Calculated properties

crystal, symmetry, system, functional, remark, result
LiIn5S4Se4, P-42m, -, MS2, doubtful: it includes the strain energy of another functional's geometry, formation energy -0.69 eV/atom
Mn2CoPtNi2Al2, P-4m2, "neutral Co vacancy, 32-atom cell, from the pure elements", MACE-MPA-0 (machine-learned potential), -, formation energy 1.22 eV
Pt2PdSi4, R-3m, "(10-11) surface, 9.9 Å film", r2SCAN meta-GGA, -, surface energy 1.09 J/m2
Fe3Ir8, C2/m, "(100) surface, 4.1 Å film", r2SCAN meta-GGA, doubtful, work function 5.11 eV
GaAlSe3, "C2/m, #12", "freestanding sheet, 2 layers", vdW-DF-C09, -, electron affinity 4.47 eV
Mg15Co, P-6m2, "Li substituting for Mg (site 5 of 5), 1 in 45", r²SCAN+rVV10, doubtful: it includes the strain energy of another functional's geometry, substitution energy -0.50 eV
ThIrBi, -, "(110)-oriented film, about 7 Å thick, with Sc for the outermost Th", GGA-PBEsol, -, mean distance to the nearest neighbour 2.706 Å; height between the outermost atoms 4.958 Å; distance from a replaced site to the nearest atom of the rest of the film 2.653 Å
LaAl3O6, "C2/c, #15", "(001) facet, 10.9 Å film", DFT-LDA, -, ionization energy 6.22 eV
Ta2NbCoWMo4, "Cm, #8", -, EV93, -, density of states within about 0.4 eV of the Fermi level 0.661 states/eV per atom; spin polarisation near the Fermi level 12.38 %; largest spin moment on one atom 1.430 μB
YZn2Ga2, "I4/mmm, #139", "(100) facet, 6.1 Å film", r2SCAN meta-GGA, "doubtful: the cells may differ in a second way, such as a distortion that only some of them made, so their differences needn't come from the stated change", surface energy 1.18 J/m2
ordered Ba0.5Sr0.5BiCuS3, "Amm2, #38", -, r2SCAN meta-GGA, -, volume 23.4 Å³/atom
Sc2RuSn, -, "(110)-oriented film, about 9 Å thick (on the ordered crystal's own axes), with Fe for the outermost Ru", HSE06 hybrid DFT, -, spin polarisation near the Fermi level -7.42 %; largest spin moment on one atom 2.805 μB